DFT results

When a surface Y atom (bonded to 5 O; 1.6 Å below the adsorbate-free surface's top heavy atom; one of 2 alike) beside the adsorbed product of the step O-H* + AlMe3 → O-AlMe2* + CH4 on hydroxylated bixbyite Y2O3(111), with 3.1 bridging OH per nm² (coverage 0.52 per nm²) is calculated with r²SCAN ΔSCF on r²SCAN+rVV10 geometries (remark: its lab check passed, but had no case like this; the product may have lower forms; less sure for a transition metal in a compound), the Y 3d5/2 core-level shift with respect to the substrate line is 0.23 eV, the initial-state contribution to the Y 3d5/2 core-level shift relative to the substrate peak is 0.24 eV and the Y 3d5/2 XPS shift due to final-state effects, measured from the substrate's own peak is -0.01 eV.